## berthierite (FeSb2S4)
derived from displacements and Berry phases for the dielectric response (r2SCAN) results
lowest polar phonon frequency: 41 1/cm

## Mn4Ta2O9 (P-3c1)
derived from displacements and Berry phases for the dielectric response (r2SCAN+U) results
lowest polar phonon frequency: 62 1/cm

## Ni2Mn3O8 (Pmn2_1)
derived from displacements and Berry phases for the dielectric response (r2SCAN+U) results
lowest polar phonon frequency: 64 1/cm

## MgMnGe2O6 (R3)
derived from displacements and Berry phases for the dielectric response (r2SCAN+U) results
lowest polar phonon frequency: 175 1/cm

## Mn3WO6 (R-3)
derived from displacements and Berry phases for the dielectric response (r2SCAN+U) results
lowest polar phonon frequency: 75 1/cm

## SrLaMnNbO6 (Pc)
derived from displacements and Berry phases for the dielectric response (r2SCAN) results
lowest polar phonon frequency: 82 1/cm

## CuNiO2 (C2/m)
derived from displacements and Berry phases for the dielectric response (r2SCAN+U) results
lowest polar phonon frequency: 147 1/cm

## SrGd2O4 (Pnma)
derived from displacements and Berry phases for the dielectric response (r2SCAN) results
lowest polar phonon frequency: 53 1/cm

## Cu11V6O26 (P-1)
derived from displacements and Berry phases for the dielectric response (r2SCAN+U) results
lowest polar phonon frequency: 54 1/cm

## Li4CuNi3(PO4)4 (Pm)
derived from displacements and Berry phases for the dielectric response (r2SCAN+U) results
lowest polar phonon frequency: 141 1/cm

## CrVO4-III
derived from displacements and Berry phases for the dielectric response (r2SCAN+U) results
lowest polar phonon frequency: 234 1/cm

## MgVO3 (Cmcm)
derived from displacements and Berry phases for the dielectric response (r2SCAN+U) results
lowest polar phonon frequency: 160 1/cm

## Mg2NiWO6 (R3)
derived from displacements and Berry phases for the dielectric response (r2SCAN+U+rVV10) results
lowest polar phonon frequency: 219 1/cm

## alpha-MnMoO4
derived from displacements and Berry phases for the dielectric response (r2SCAN+U) results
lowest polar phonon frequency: 153 1/cm

## Ba2CuTeO6 (I4/mmm)
derived from displacements and Berry phases for the dielectric response (r2SCAN+U) results
lowest polar phonon frequency: 128 1/cm

## ZnMnSi2O6 (C2/c)
derived from displacements and Berry phases for the dielectric response (r2SCAN) results
lowest polar phonon frequency: 81 1/cm